Mg5S2Se2Te (I-4m2) / mBJ / hole mass (harmonic mean over directions): 0.783 m_e
ordered Cd0.2Zn0.8S (R3m, #160) / PBEsol / hole mass (harmonic mean over directions): 0.510 m_e
ordered Mg0.6Cd0.4O (I4/mmm, #139) / LAK / hole mass (harmonic mean over directions): 0.728 m_e
2H-CuScO2 (P63/mmc), -2% biaxial strain in the (0001) plane / PBEsol (remark: doubtful) / hole mass (harmonic mean over directions): 1.609 m_e / mean in-plane stress, positive in tension: -5.139 GPa
KBiTi2O6 (Amm2) / PBE / hole mass (harmonic mean over directions): 1.605 m_e
barium scandium hafnium oxide BaSc2HfO6 (P4/mmm, #123) / PBEsol (remark: doubtful) / hole mass (harmonic mean over directions): 0.992 m_e
ordered Cs0.5Rb0.5H (R-3m, #166) / WC (remark: doubtful) / hole mass (harmonic mean over directions): 0.780 m_e
potassium magnesium yttrium nitride KMgYN2 (P-4m2, #115), at 2 GPa / revPBE+SOC (remark: doubtful) / hole mass (harmonic mean over directions): 2.687 m_e